DFT results

At the HSE06 (partly with r2SCAN force constants) + T-matrix and Boltzmann transport level, a Zr-on-Hf substitution in baddeleyite-type hafnium oxide (charge state 0, orientational average) (remark: the same calculation in r2SCAN missed its lab check; the host's anharmonic force constants fit less well than usual) shows a lattice thermal conductivity at 300 K (1e17 defects/cm³) of 13.1 W/(m K), a lattice thermal conductivity at 300 K (1e18 defects/cm³) of 13.1 W/(m K), a lattice thermal conductivity at 300 K (1e19 defects/cm³) of 13.0 W/(m K), a lattice thermal conductivity at 300 K (1e20 defects/cm³) of 12.6 W/(m K) and a lattice thermal conductivity at 300 K (1e21 defects/cm³) of 10.5 W/(m K).
According to DFT-r2SCAN, an O atom (bonded to 4 Zn; 3.90 Å from the defect) at an O vacancy (charge +2; the missing O was bonded to 4 Zn; nearest metals Zn at 2.1 Å, Zn at 2.3 Å, Zn at 2.3 Å, Zn at 2.4 Å and Zn at 2.9 Å) in non-crystalline Ga-Zn oxide of metal composition Ga:Zn = 1:5 (remark: such values missed their lab check; a learned potential made the glass) has a quadrupole coupling C_Q of ¹⁷O of -1.82 MHz and a field-gradient asymmetry η of 0.36.
At the optB88-vdW//r2SCAN+rVV10 level, the reaction MoCl5 → MoCl4* + Cl* at a full inhibitor layer of acetic acid (bound by AcOH + OH* → C2H3O2* + H2O; 5.7 per nm²), less one molecule per cell, on wurtzite CoO(0001) with 5.7 bridging OH per nm² (a model of native cobalt oxide) (1.40 nm² surface unit cell) (remark: not checked against measurements; in the adsorbed product the ligand only bridges to the surface; other bonds change too; this method nearly closes the oxide's gap) shows a reaction energy (from the separated reactants to the adsorbed products) of -3.10 eV.
According to RPBE//rev-vdW-DF2, the reaction Ni(dmap)* + H* → Ni* + Hdmap* on Ni-terminated δ-Ni2Si(100) (axes b < a < c) (Hdmap: 1-dimethylamino-2-propanol, dmap: 1-dimethylamino-2-propoxide) (remark: this method puts whole depositions too far uphill) has a reaction energy (each species adsorbed separately) of 0.22 eV.
According to HSE06-D3(BJ)//r2SCAN+rVV10, the reaction In(CH3)3(g) → In(CH3)2* + CH3* (dissociative adsorption; In(CH3)2 goes to the As atom and CH3 to the Ga atom) at the two atoms of one dimer (bare Ga and bare As) on bare GaAs(001)-c(4×4)α (for the centre dimer of a block in a cell of 1.28 nm²) (remark: not checked against measurements) has a reaction energy (from the separated reactants to the product) of -2.08 eV.
At the DFT-r2SCAN level, an O atom (bonded to 2 In and 2 Zn; 2.88 Å from the defect) at interstitial H (charge -1; as a hydroxyl; nearest metals Zn at 2.5 Å, In at 2.7 Å, Zn at 2.7 Å, In at 3.0 Å and Ga at 3.1 Å) in non-crystalline In–Ga–Zn oxide with [In]:[Ga]:[Zn] = 2:2:1 (remark: such values missed their lab check; a learned potential made the glass; metals trap two of the electrons, and in HSE06 such forms are almost never as stable as charge +1) shows a quadrupole coupling C_Q of ¹⁷O of 2.57 MHz and a field-gradient asymmetry η of 0.63.
At the DFT-r2SCAN level, a Ga atom (bonded to 6 O; 4.00 Å from the defect) at an O vacancy (charge 0; the missing O was bonded to 3 Ga; nearest metals Ga at 1.4 Å, Ga at 1.5 Å, Ga at 2.3 Å, Ga at 3.2 Å and Ga at 3.6 Å) in Ga$_2$O$_3$ with an amorphous structure (remark: such values missed their lab check; a learned potential made the glass) shows a quadrupole coupling C_Q of ⁷¹Ga of -17.9 MHz and a field-gradient asymmetry η of 0.31.
At the HSE06 ΔSCF level, an O atom (bonded to 1 H at 0.97 Å and 2 Si at 1.78 Å; 1.9 Å from the defect's centre; 2.8 Å into the amorphous SiO2 from the interface at the Ga face (0001) of GaN) at a Ga dangling bond (backed by three N) with added H (charge +2; 1.1 Å into the amorphous SiO2 from the interface at the Ga face (0001) of GaN) in a stack of SiO$_2$/GaN (polar faces) (remark: atoms' shifts narrowly missed their lab check; one small model of the interface; the passivant doesn't stay bonded at the defect; a bond of the stack has broken; the defect has rebonded away from its first site) shows a core-level O 1s binding-energy shift (relative to the mean line inside the amorphous SiO2 without the defect) of 4.02 eV.
According to PBE0-D3(BJ)//ωB97X-D3(BJ), the gas-phase reaction MoO2Br2 + HOSiH2OSiH2OH → MoO(OSiH2OSiH2OH)(OH)Br2 (second reactant: a molecular model of a pair of neighbouring silanols; surface modeled: silica) (remark: not checked against measurements; the new group bends back onto the metal, which a surface may not allow) has a reaction enthalpy at 298 K of -48.2 kJ/mol.
At the DFT-r2SCAN level, H_i in a-In-Zn-O (In:Zn = 1:2) (156-atom model no. 1) (remark: a learned potential made the glass; not checked against measurements; the RPA puts such levels lower in energy; the trap may ionise in a larger cell) shows a transition level below conduction band (+1/-1, between each charge's most stable site) of -1.10 eV.
According to DFT-PBEsol, Si substituting for Mo at the Σ3 (111)[1-10] symmetric tilt grain boundary in bcc Mo (one silicon atom for every 0.17 nm² of grain boundary, elongated normal to it at 0 K with transverse dimensions constrained, 30-site bicrystal of least width 4.5 Å, boundaries separated by 14 Å, strain based on the clean bicrystal's length, positive values tensile) has a normal stress (at 0% strain) of 4.9 GPa, a normal stress (at 3% strain) of 13.3 GPa, a normal stress (at 6% strain) of 20.3 GPa, a normal stress (at 9% strain) of 25.9 GPa, a normal stress (at 12% strain) of 30.1 GPa and a normal stress (at 13.5% strain) of 31.1 GPa.
According to DFT-r2SCAN, interstitial Si in beta-Si3N4 (P63/m) (net spin 1 μB at charge -3 and 0 μB at charge -4, in a metastable form at charge -4) (remark: an unsure charge correction; such barriers missed their lab check, and real ones can be far lower) has a classical capture barrier from the configuration-coordinate curves (electron capture at charge -3) of 0.14 eV and a Marcus capture barrier (electron capture at charge -3) of 0.14 eV.
According to DFT-r2SCAN, an In atom (bonded to 6 O at 2.12 to 2.35 Å) in In$_2$O$_3$ with an amorphous structure (undefected host, quenched structure no. 2) (remark: such values missed their lab check, which had only other elements; a learned potential made the glass; the sign means little, as η is near 1) has a quadrupole coupling C_Q of ¹¹⁵In of 161 MHz and a field-gradient asymmetry η of 0.97.
According to ωB97X-D3(BJ), gaseous AlMe2(hfac) (name: (hexafluoroacetylacetonato)dimethylaluminium) has a Hirshfeld charge on the Al atom of 0.52 e, a Hirshfeld charge on each methyl ligand of -0.20 e and a Hirshfeld charge on the hexafluoroacetylacetonato ligand of -0.12 e.
According to DFT-HSE06, the S-C pair (S$_{Si}$–C$_{Si}$) in silicon (Si) (charge +1, spin 1/2, about C3v symmetry, nucleus: C with 3 Si at 1.91 Å, part of the defect and with the most spin) (remark: sensitive to the k-mesh; rough, as it's sensitive to the k-mesh) has an isotropic ¹³C hyperfine coupling a of 75.7 MHz and an axial ¹³C hyperfine coupling b (A∥ = a + 2b) of 52.3 MHz.
According to DFT-HSE06, P on C's site in Si2CN4 (Aea2) (remark: the host's gap may be too narrow; this method missed its lab check) has a transition level above valence band (+1/0) of 1.32 eV, a transition level below conduction band (+1/0) of 4.49 eV, a transition level above valence band (0/-1) of 2.23 eV and a transition level below conduction band (0/-1) of 3.58 eV.